Simulation summary

## 4H-SiC in P63mc, Ga on Si's site next to vanadium (V, which isn't a vacancy) on Si's site, on the hexagonal site of Si and the quasi-cubic site of Si, net spin 1 μB at charge -1 and 2 μB at charge -2
HISS results
remark: the pair isn't bound at some charges; such values missed their lab check
relaxation energy (charge -1, from the geometry of charge -2): 0.44 eV
Huang Rhys factor (charge -1, from the geometry of charge -2): 5.2
effective phonon energy (charge -1, along the -1/-2 configuration coordinate): 80 meV
relaxation energy (charge -2, from the geometry of charge -1): 0.45 eV
Huang Rhys factor (charge -2, from the geometry of charge -1): 5.3
effective phonon energy (charge -2, along the -1/-2 configuration coordinate): 78 meV